Computed values

Formula  Space group  Functional  Result
Li5Cu2Ge2  P-3m1  r2SCAN  K<sub>0</sub> 45 GPa
Lu<sub>5</sub>CN<sub>4</sub>  I4/mmm, no. 139  r2SCAN  heat of formation -1.69 eV atom⁻¹
TlRaO<sub>3</sub>  I4/mcm, no. 140  r2SCAN  G 43 GPa; tensile modulus 112 GPa
Cs<sub>7</sub>Li<sub>4</sub>TlTa<sub>4</sub>O<sub>16</sub>  P1, no. 1  r2SCANh  total (electronic + ionic) dielectric constant 10.1